rMS-RPBEl gives neutral Zn_La in La2Zn3GaGe4 [P-4m2, tetragonal] (supercell of 30 atoms) a near-Fermi-level density of states (DOS, window half-width ≈ 0.4 eV) of 0.304 states/eV per atom. r²SCAN+rVV10+SOC predicts that As_Se (site 1 of 3) in TaSn2S3Se3 [P3m1, trigonal] (1 in every 12 substituted) has a near-Fermi-level density of states (DOS, window half-width ≈ 0.4 eV) of 0.276 states/eV per atom. hybrid DFT (HSE06) predicts that CaYRh2 [P4/mmm] has a near-Fermi-level density of states (DOS, window half-width ≈ 0.4 eV) of 0.301 states/eV per atom. hybrid DFT (HSE06) gives MoIr2Al [P4/mmm, tetragonal] a near-Fermi-level density of states (DOS, window half-width ≈ 0.4 eV) of 0.232 states/eV per atom. hybrid DFT (HSE06) predicts that vanadium substituting for tungsten (site 1 of 2) in ordered W1.5Mo1.5Al [Pmm2, orthorhombic] (1 in every 12 substituted) has a near-Fermi-level density of states (DOS, window half-width ≈ 0.4 eV) of 0.326 states/eV per atom. SCAN+rVV10 gives Cd_Si in dizirconium silicide [I4/mcm, tetragonal] (with 12.5% cadmium) a near-Fermi-level density of states (DOS, window half-width ≈ 0.4 eV) of 0.663 states/eV per atom. optPBE-vdW predicts that SrRuCuO5 [C2/c, monoclinic] has a near-Fermi-level density of states (DOS, window half-width ≈ 0.4 eV) of 0.675 states/eV per atom. AM05 predicts that Cu3Sn [P6_3/mmc, hexagonal] has a near-Fermi-level density of states (DOS, window half-width ≈ 0.4 eV) of 0.279 states/eV per atom.